| Crystal | Symmetry | Case | Functional | Result |
|---|---|---|---|---|
| Be4FeSn | F-43m | - | r2SCAN | formation energy from the elements 0.11 eV per atom |
| GeNiO3 | R32 | - | PBEsol | stiffness matrix element C44 97.00 GPa; largest single-site spin moment (m_max) 1.551 μ_B; Poisson's ratio νH in the Hill approximation 0.300; vL (polycrystal) 7.471 km s⁻¹; shear sound speed (polycrystalline) 3.991 km s⁻¹; θD from elastic constants 627.0 K |
| Cd2S3SeSn2 | R-3m | - | PET-OMAD-S (machine-learned potential) | bulk elastic modulus 65 GPa |
| RbSc5Te8 | C2/m | +1% uniaxial strain along [100] | r2SCAN | mean atomic volume 32.4 Å^3/atom |
| AgIn6NiPd4 | I4/mmm | - | PBEsol | lowest q = 0 optical phonon frequency ν_opt (minus sign if imaginary) 32.42 cm^-1 |
| In4NP2Sb | Pmm2 | - | PET-MAD-S 1.6 (machine-learned potential) | mean atomic volume 24.7 Å^3/atom |
| GaIn5P4Sb2 | Pmm2 | -0.8% biaxial strain in the (010) plane | BEEF-vdW | mean atomic volume 28.6 Å^3/atom |
| manganese aluminum (MnAl) | P4/mmm | +3% uniaxial strain along [110], other dimensions held | PET-OMat-S (machine-learned potential) | strain-induced change in total energy 8.166 meV atom⁻¹; uniaxial stress (tension positive) 6.561 GPa |
| Pt2Sn5 | R-3m | - | HISS+SOC | theoretical energy band gap 0.00 eV |
| rubidium lithium molybdate (RbLiMoO4) | P31c | +1% biaxial strain in the (0001) plane, other dimensions held | PBEsol | strain-induced change in total energy 0.230 meV atom⁻¹; avg. in-plane stress (+ = tension) 0.503 GPa |
| PbSe | I4/mmm | - | OFR2 | median energy of optical transitions 2.838 eV |
| GdMg2Pd | I4/mmm | - | LDA (VWN) | N(E) within ~0.4 eV of EF 1.089 states/eV per atom; largest single-site spin moment (m_max) 7.076 μ_B |
| C8H16N2O8S2 | P-1 | at 6 GPa | DD-r²SCANH | theoretical energy band gap 5.98 eV |
| BiNi6Sc | P4/mmm | - | r2SCAN | formation energy from the elements -0.09 eV per atom |
| Y3Ru2In | P4/mmm | -1% uniaxial strain along [100] | r2SCAN | mean atomic volume 21.9 Å^3/atom |
| Li7O6Ta | R3 | - | SCAN | photon energy at which the absorption coefficient reaches 10 μm⁻¹ 5.285 eV; R at 589 nm 9.542 %; real part of the complex refractive index at 589 nm 1.894; k at 589 nm 0.000; real part of the complex refractive index at 193 nm 1.874; k at 193 nm 1.178 |
| CCsFO3Sr | P-6m2 | -3% biaxial strain in the (11-20) plane | DD-PBE0 | theoretical smallest direct gap 8.218 eV |
| MnPdS3Se | Cm | - | r²SCAN+rVV10 | mean atomic volume 19.1 Å^3/atom |
| silver bismuth telluride (AgBiTe2) | I-42d | - | HSE06 | electron effective mass m* 0.69 m_e |
| PbSc2 | P4/nmm | - | PET-MAD-S 1.6 (machine-learned potential) | formation energy from the elements -0.52 eV per atom |
| RuScZn5 | P4/mmm | - | PBEsol | formation energy from the elements -0.10 eV per atom |
| Cd8Mg2S6Se3Te | Pm | at 2 GPa | PBEsol | theoretical smallest direct gap 0.728 eV |
| Au8Ni | I4/mmm | +2% uniaxial strain along [100], other dimensions held | PET-OMat-S (machine-learned potential) | strain-induced change in total energy 3.041 meV atom⁻¹; uniaxial stress (tension positive) 2.703 GPa |
| Hg4N12OP6 | I-43m | - | SCAN | mh* (harmonic average over directions) 2.400 m_e |
| Hg2Pb2SeTe3 | Cm | - | MACE-MPA-0 (machine-learned potential) | Hill-averaged shear modulus GH 10.84 GPa; aggregate Young's modulus Y (VRH) 29.19 GPa; Poisson's ratio νH in the Hill approximation 0.346; vL (polycrystal) 2.487 km s⁻¹; shear sound speed (polycrystalline) 1.207 km s⁻¹; θD from elastic constants 122.7 K |
| Sc2Zn | I4/mmm | on the lattice of Sc2Ag | PBEsol | R at 589 nm 50.83 %; real part of the complex refractive index at 589 nm 2.473; k at 589 nm 2.838; real part of the complex refractive index at 193 nm 1.007; k at 193 nm 2.565 |
| nitrous oxide (N2O) | Pnma | at 2 GPa | rev-vdW-DF2 | electron effective mass m* 1.80 m_e |
| C2NY6 | C2/m | +1.5% biaxial strain in the (010) plane | r2SCAN | theoretical energy band gap 0.00 eV |
| Cl6KMnNa | P312 | - | HSE06 | formation energy from the elements -1.41 eV per atom |
| AgAlU | P6_3/mmc | - | PBEsol+SOC | total magnetic moment per atom 0.80 Bohr magnetons per atom |
| CdMgO7Zn5 | R3m | - | r2SCAN | theoretical energy band gap 0.83 eV |
| CoNi2Zn | P4/mmm | - | WC | theoretical energy band gap 0.00 eV |